DFT results

Task: estimate the GGA-PBEsol result for MnFeCo₃Ni₃ in No. 99 (+2% [110] uniaxial strain, lateral dimensions fixed).
Answer: magnetization M 1.4 μ_B/atom

Q: What does GGA-PBE give for Nb₈C₃N₅ in No. 47 ((001)-plane biaxial strain: +1%)?
A: The density of states N(E) averaged over approximately EF ± 0.4 eV is 0.429 states/eV per atom and the direction-averaged in-plane stress σip (positive for tension) is 4.473 GPa.

Q: What does r2SCAN meta-GGA give for rutile MnF2 in P42/mnm?
A: The theoretical density is 3.953 g/cm³, the mean nearest-neighbour (NN) spacing is 2.092 Å, the length of lattice vector a is 4.868 Å, the lattice parameter c is 3.295 Å and the mean distance between the manganese site and the 6 closest atoms is 2.117 Å.
In experiments on MnF2 (P42/mnm), the density is 3980 kg/m³, or 3.98 g/cm³ (tetragonal, 298 K) and a = 4.873 Å (rutile).

Task: estimate the mBJ result for HfZr₂TiO₈ in No. 65 ((001)-plane biaxial strain: -3%).
Answer: calculated energy band gap 3.6 eV